4H-silicon carbide [P63mc], P–Mg complex (PSi–MgSi), 4H polytype, charge +1, spin 1, on the quasi-cubic site of Si and the quasi-cubic site of Si, about C1 symmetry, nucleus: Mg with 4 C at 2.08 to 2.15 Å, part of the defect, 2.15 Å from the atom with the most spin | r²SCAN on HSE06 geometries (remark: the isotropic part lacks core polarization) | ²⁵Mg isotropic hyperfine coupling constant: 4.26 MHz | b(²⁵Mg) = (A∥ − a)/2: 1.61 MHz
fluorinated wurtzite ZnO(10-10) with 11.9 F/nm², ligand transfer F* + SiF3Cl → Cl* + SiF4, which hands Cl to a top Zn atom (originally bonded to 4 F and 1 O), 1.34 nm² cell | rev-vdW-DF2//r²SCAN+rVV10 (remark: r2SCAN+rVV10 missed its lab check on barriers; a higher saddle may lie on the way; other bonds change too; the saddle covers only a later part of the step; the saddle may be that of another motion; the surface is metastable, as it has a lower form) | energy barrier referenced to an intermediate: 0.46 eV | E_TS − E_separated reactants: 0.20 eV
Si0.5Ge0.5(100), with OH on each dimer's Si and H on its Ge, on alternate sides of the row, band of the Ge-H stretch of GeH bonded to Ge and two Si (one mode per cell) at the reacting site before the step O-H* + MoO2Cl2 → O-MoO2Cl* + HCl, 1.2 nm² cell | PBEsol (remark: not checked against measurements; one random arrangement of the alloy) | absolute IR intensity A per cell (E-field perpendicular to the surface): 21 km/mol
aluminum nitride, Si–Ge complex (SiAl–GeAl), charge +1, spin 1/2, about Cs symmetry, nucleus: Si with 4 N at 1.72 to 1.80 Å, part of the defect, 3.22 Å from the atom with the most spin | HSE06 (remark: this charge is never the stable one; the isotropic part lacks core polarization) | ²⁹Si Fermi contact term: -0.84 MHz | anisotropic HF interaction constant b for ²⁹Si (defined by A∥ = a + 2b): -3.22 MHz
clean Ta(110), surface Ta atom (bonded to H and 10 Ta, and to F of the adsorbate; level with the adsorbate-free surface's top heavy atom) beside reacted HF (split into F (on Ta) and H (on Ta)), coverage 0.81 per nm² | r²SCAN on r²SCAN+rVV10 geometries (remark: other products may be lower) | ground-state QTAIM charge of Ta: 0.33 e | Bader charge on Ta in the core-hole state, including the charge of the hole: -0.35 e
GaAlAs2 (P-4m2) with Mg on 6.25% of the Ga sites (6.8×10²⁰ cm⁻³), ordered alloy, periodic array of neutral dopants, at the undoped r2SCAN lattice, no spin-orbit coupling | r2SCAN (remark: not checked against measurements) | E_V − E_F: 0.174 eV | depth of the Fermi level below the CBM: 1.642 eV
CH3CH2I(ads) → CH3CHI(ads) + H(ads) on Ru(0001) at a PhEt precoverage of 1.3 nm⁻², 1.59 nm² cell, PhEt: ethylbenzene | r²SCAN+rVV10//rev-vdW-DF2 (remark: the same calculation in rev-vdW-DF2 missed its lab check on clean surfaces' barriers; further bonds break past the saddle; the top lies below the separated reactants or products) | reaction barrier measured from the adsorbed reactant: 0.92 eV
amorphous In-Ga-Zn oxide (In:Ga:Zn = 10:1:1), Zn atom (neighbours O at 1.90, 1.94, 2.02, 2.19 and 2.23 Å; nearest metal In at 2.93 Å), defect-free, quenched sample 5 | HSE06 ΔSCF on r²SCAN geometries (remark: not checked against measurements; a learned potential made the glass) | Zn 2p core-level shift (CLS) from the mean Zn binding energy in the pristine film: -0.38 eV
amorphous indium gallium oxide with an atomic In:Ga ratio of 3:1, In atom (bonded to 6 O at 2.11 to 2.28 Å), defect-free, quenched sample 5 | r²SCAN with semicore states (remark: such values missed their lab check, which had only other elements; a learned potential made the glass; the sign means little, as η is near 1) | ¹¹⁵In NQCC (C_Q): -192 MHz
the gas-phase ligand exchange MoO2(acac)2 + BCl3 → MoO2(acac)Cl + BCl2OC(CH3)(CHC(CH3)(O)), acac: acetylacetonate | r²SCAN-D4//ωB97X-D3(BJ) (remark: not checked against measurements) | reaction enthalpy ΔH_r (298 K): -77.3 kJ mol⁻¹
Zr substitution for Hf at the (101) twin boundary in m-HfO2, most stable site, charge 0, one solute atom per 0.82 nm² | r2SCAN | nearest O neighbor distance of the Zr solute: 2.06 Å | Bader charge of solute Zr: 2.69 e | V_Voronoi of the Zr solute: 9.8 Å³
H interstitial close to the Si(001)/Si2N2O interface, 0.5 Å into the Si from interface 1, bonded to 1 Si at charge +1, bonded to 1 Si at charge -1, Fermi level at the VBM of Si, against H2 molecules | HISS (remark: one site in one model; includes a wider rearrangement of the stack; not checked against measurements) | formation energy of the defect with charge q = +1: -0.38 eV
amorphous indium zinc oxide with an atomic In:Zn ratio of 5:1, O atom (neighbours In at 2.14 Å (which has 6 O), In at 2.16 Å (6 O), In at 2.17 Å (5 O), In at 2.21 Å (5 O); 3.04 Å from the defect) at an O vacancy (charge 0; the missing O was bonded to 3 In; nearest metals In at 2.3 Å, In at 2.3 Å, In at 2.4 Å, In at 2.8 Å and In at 3.2 Å) | r2SCAN (remark: such values missed their lab check; a learned potential made the glass) | NQCC C_Q for ¹⁷O: 1.15 MHz | η (EFG): 0.71
FeCl2(10-14), reaction Fe* + CH3CN(g) → Fe(CH3CN)* at a top Fe atom (originally bonded to 5 Cl), 1.50 nm² cell | rev-vdW-DF2//r²SCAN+rVV10 (remark: not checked against measurements; its electronic state is in doubt) | ΔE_rxn for the ligand-uptake step: -0.69 eV
Hf(HBr)(NH)Br* formation from Hf(NH2)Br2* on Hf/N-terminated HfN(100) | harmonic transition-state theory on RPBE//rev-vdW-DF2 (remark: the path's real top is probably higher; probably too high; only an estimate, as no saddle converged) | log10(k_1/s⁻¹), forward step, T = 200 °C: -5.6 | log10(k_1/s⁻¹), forward step, T = 300 °C: -2.1 | log10(k_1/s⁻¹), forward step, T = 400 °C: 0.4 | log10 k_r (s⁻¹) for the reverse reaction at 300 °C: 13.1
reaction of SiHCl3 with (CH3)3CNH2 to form SiHCl2NHC(CH3)3 and HCl in the gas phase | ωB97M-V//ωB97X-D3(BJ) | reaction enthalpy ΔH_r (298 K): 14.7 kJ mol⁻¹ | reaction Gibbs energy Δ_rG at 100 °C and 1 bar: 23.4 kJ mol⁻¹ | reaction Gibbs energy Δ_rG at 200 °C and 1 bar: 26.3 kJ mol⁻¹ | reaction Gibbs energy Δ_rG at 300 °C and 1 bar: 29.2 kJ mol⁻¹ | reaction Gibbs energy Δ_rG at 400 °C and 1 bar: 32.0 kJ mol⁻¹
polar orthorhombic (space group No. 29) HfO2 co-substituted with Gd (12.5% of cation sites) and Si (6.25% of cation sites) plus compensating O-site vacancies (3.12% of O sites), stress-free, one quasi-random Hf26Gd4Si2O62 cell, uniform polarization reversal with oxygen crossing the cation planes, through Pbcm | r²SCAN+rVV10 (remark: this method missed its lab check; the polar phase is strongly distorted; real films switch at far lower fields) | intrinsic coercive field from the maximum slope of the switching path, forward: 22.4 MV/cm | homogeneous-switching coercive field from the path's steepest slope, backward: 29.4 MV/cm
α-cristobalite SiO2(101) with 4.9 single silanols per nm², band of the Zr-N stretch of N bonded to two C and Zr (mixed with the skeletal bend at N bonded to two C and Zr; the lower in wavenumber of 2 such; one mode per cell) at the reacting site after the step O-SiMe3* + ZrCp(NMe2)3 → O-Zr(C5H5)(NMe2)2* + SiMe3(NMe2) (earlier: SiMe3(NMe2) binds at O-H and loses NMe2 as HNMe2), 1.6 nm² cell | rev-vdW-DF2 (remark: such values missed their lab check in r2SCAN+rVV10; the product may have lower forms) | harmonic vibrational frequency: 479 1/cm
cubic yttria, Hf–Ca complex (HfY–CaY), charge -1, spin 1/2, on the Y site with 6 O at a mean 2.28 Å and the Y site with 6 O at a mean 2.28 Å, about C1 symmetry, nucleus: O with 4 Y at 2.22 to 2.28 Å, 4.15 Å from the atom with the most spin | HSE06 | ¹⁷O A-tensor eigenvalue of smallest magnitude: -12.4 MHz | oxygen-17 hyperfine interaction tensor eigenvalue with the middle absolute value: -12.9 MHz | ¹⁷O A-tensor eigenvalue of largest magnitude: -23.2 MHz | core spin-polarisation contribution to A_iso(¹⁷O): 2.17 MHz
YAG (yttrium aluminum garnet) [Ia-3d], K in an interstitial position (K(i)) | DD-RSH-CAM (remark: a lower state may be missing; the carriers may be the host's own; a further charge may be stable; this method missed its lab check) | most positive stable charge: 1 e | lowest stable charge state: 0.00 e
Co_Ni substitutional defect at the coincidence-site interface of NiAl(110) and cubic (3C) SiC(111) with Si termination, most stable site, one solute atom per 1.16 nm², matched at 10:14 surface cells, rotated by 10.9°, SiC strained by 1.4% and -0.6% | r2SCAN (remark: an idealized interface, with no sites tried inside the SiC) | V_Voronoi of the Co solute: 12.9 Å³
hfac (hexafluoroacetylacetonate) H-loss step Ir(hfac)(CO)2* → Ir(CF3C(O)CC(CF3)O)(CO)2* + H* on Ir(111) precovered with 11.2 Al per nm², 1.61 nm² cell, hfac: hexafluoroacetylacetonate | r²SCAN+rVV10//rev-vdW-DF2 (remark: the same calculation in rev-vdW-DF2 missed its lab check on clean surfaces' barriers; the surface itself rearranges; the layer rearranges into a higher form than its reference, and a lower one may exist; the search may have missed a lower arrangement of the layer; only an estimate, as no saddle converged; further bonds break past the saddle) | saddle-point energy with respect to the gaseous reactant: -3.95 eV
Zn at the Ir(111)/TiN(111) coincidence interface with N-terminated TiN, one solute atom per 1.02 nm², matched at 16:13 surface cells, rotated by 13.9°, TiN strained by 0.8% and 0.8% | r2SCAN (remark: this method missed its lab check; an idealized interface, with no sites tried inside the TiN) | Δ(2γ_int) per solute atom in the Rice-Wang model, solute on the TiN fracture surface (negative = embrittling): 0.64 eV | change in work of separation per unit area, solute on the TiN fracture surface: 0.10 J m-2
BAs (F-43m) with Zn on 3.12% of the B sites (1.1×10²¹ cm⁻³), periodic array of neutral dopants, at the undoped r2SCAN lattice | r2SCAN (remark: not checked against measurements) | Δ(E_VBM − E_F) on switching on spin-orbit coupling for the pristine host in the rigid-band approximation (RBA) at the same p-type carrier density: 0.064 eV